| compound | system | method | result |
|---|---|---|---|
| transition state in the aqueous oxidation of the Ge-Ge bond of GeH(GeH3)2-GeH3 (a cluster model of germanium) by peracetic acid | 3 further explicit waters, etchant at 1 mol/L, one-step oxidation; at this point: 2 Ge-O bonds form, Ge-Ge breaks and O-O breaks | B3LYP-D4/C-PCM | distance between the central Ge and the leaving Ge 2.591 Å; imaginary frequency magnitude 510 cm^-1; bond-forming Ge–O distance 2.432 Å; angle between the forming bond and the leaving-group bond 57 deg |
| first intermediate in the aqueous cleavage of the Ge-Ge bond of GeH(GeH3)F-GeH3 (a cluster model of germanium) by F⁻ | 3 further explicit waters, etchant at 1 mol/L, associative path; at this point: adduct | B3LYP-D4/C-PCM | distance between the central Ge and the leaving Ge 2.433 Å |
| third transition state in the aqueous cleavage of the Ge-Ge bond of Ge(OGeH3)3-GeH3 (a cluster model of germanium under its native oxide) by OH⁻ | 3 further explicit waters, etchant at 1 mol/L, associative path; at this point: H transfer | B3LYP-D4/C-PCM | distance between the central Ge and the leaving Ge 4.068 Å; imaginary frequency magnitude 1411 cm^-1 |
| the first intermediate in the aqueous cleavage of the Ge-Ge bond of GeH(OH)2-GeH3 (a cluster model of germanium) by HF2⁻ | 3 further explicit waters, etchant at 1 mol/L, associative path; at this point: adduct | B3LYP-D4/C-PCM | distance between the central Ge and the leaving Ge 2.436 Å; Ge–F distance to the incoming group 1.991 Å; bond angle between the newly attached and departing groups 92 deg |